Compound & Symmetry & System & Method & Remark & Largest on-site spin moment [μ_B] & measured \\
\hline
tetragonal Br5 Cs2 F1 Re1 & I4mm & - & DFT (PBEsol) & not the ground state & 1.510 & - \\
(110)-oriented cubic Mo1 O2 surface & Fm-3m & film 8.7 angstroms in thickness & DFT-LDA & - & 1.504 & - \\
Mn1 N1 Si1 Y1 & - & film, in (100) orientation,, approximately 7 Å thick, indexed in the ordered unit cell, with Fe on the outermost Mn sites & HISS & - & 3.022 & - \\
tetragonal Mn3 N2 & I4/mmm & Se substituting for N, site fraction 1/16 & hybrid DFT (HSE06) & doubtful: the result may have an error that comes from the set-up or the analysis & 3.673 & - \\
rhombohedral In1 Mn2 O6 Ta1 & R3 & - & r2SCAN+rVV10 & - & 4.305 & - \\
orthorhombic K1 O5 Ru1 Sr2 & Immm & - & hybrid DFT (HSE06) & not the ground state & 1.817 & - \\
InRhF6 & R-3 & Ni substituting for Rh, 1 in 4 & WC & - & 1.885 & - \\
monoclinic H$_{2}$MnPCO$_{6}$ & C2/m & - & DFT (PBEsol) & - & 4.312 & - \\
rhombohedral Fe1 Ge1 Ni2 O6 & R3 & - & DFT (r2SCAN) & - & 3.990 & - \\
(110)-oriented orthorhombic Ba1 S3 V1 surface & Cmc2$_{1}$ & film 17.2 angstroms in thickness & HISS & - & 1.234 & - \\
(11-20)-oriented rhombohedral Al1 Cr1 F6 surface & R-3 & film 12.4 angstroms in thickness & DFT (r2SCAN) & - & 2.549 & - \\
(10-11)-oriented rhombohedral F6 Mg1 Mn2 surface & R-3 & film 9.2 angstroms in thickness & SCAN+rVV10 & - & 4.604 & - \\
(001)-oriented monoclinic Cs1 Se2 V1 surface & C2/c & film 5.3 angstroms in thickness & DFT (PBEsol) & - & 1.702 & - \\
Ga15NiSb16 & I-43m & - & r2SCAN+rVV10 & doubtful: the moment doesn't fit the electron count, so bands are partly filled on this k-mesh & 0.881 & - \\
orthorhombic Gd1 O3 Sc1 & Pnma & - & SOGGA & - & 6.785 & - \\
monoclinic Cl3 K1 Mn1 & P2$_{1}$/m & - & LDA+U & not the ground state & 4.717 & Cl3 K1 Mn1 (orthorhombic, Pnma): ordered moment = 3.78 μB (for Mn, 1.4 K) \\
monoclinic Cd8 Ge1 P15 Sr12 & Cm & - & N12-SX & doubtful & 0.063 & - \\
Fe2 Ru2 V3 & - & film, in (0001) orientation,, approximately 12 Å thick, indexed in the ordered unit cell, with Ni on the outermost Fe sites & DFT (r2SCAN) & - & 2.689 & - \\
trigonal I6 K1 Mn1 Sb1 & P312 & neutral native K interstitial, 27 atoms/cell & DFT (PBEsol) & - & 4.354 & - \\
tetragonal Cu4 Fe1 S4 & I-42m & - & hybrid DFT (HSE06) & - & 3.524 & - \\
orthorhombic Nb3 Se8 V1 & Imm2 & - & HSE06+D3(BJ) & - & 1.729 & - \\
monoclinic Cr1 Hf5 N6 & P2/m & neutral native N interstitial, 24 atoms/cell & DFT (PBEsol) & doubtful: the result may have an error that comes from the set-up or the analysis & 1.441 & - \\
rhombohedral Mg2 Mn1 O6 Pb1 & R3 & - & PBEsol+U & - & 3.081 & - \\
monoclinic Ba2 H1 O6 Os1 & Cm & - & DFT (PBEsol) & not the ground state; doubtful: the moment doesn't fit the electron count, so bands are partly filled on this k-mesh & 0.402 & - \\